formula & case & functional & remark & result \\
\hline
densified amorphous SiO2 & one triplet O2 molecule, at one cell's lowest site, centred 2.96 Å from the nearest atom of the undisturbed glass, closest contact O to O 2.88 Å, at rest & r2SCAN+rVV10 & the glass is a bond-switching model; the search can miss sites where the gas takes an electron or reacts & Bader charge of the molecule -0.03 e; share of the free molecule's spin that stays on it 0.99; bond length in the molecule 1.223 Å; largest displacement of an atom of the glass 0.07 Å; strain energy of the glass 0.01 eV \\
carbon-doped oxide (SiCOH) with two CH3 for every three Si (amorphous Si$_{27}$C$_{18}$O$_{45}$H$_{54}$ model) & one CO2 molecule, at rest in the lowest-energy site of one cell, centered 2.54 Å from the nearest atom of the pristine glass, shortest contact O–H 2.63 Å & r2SCAN+rVV10 & the glass is a bond-switching model & Bader charge of the molecule -0.02 e; longest bond length in the molecule 1.170 Å; largest displacement of an atom of the glass 0.29 Å; strain energy of the glass 0.02 eV \\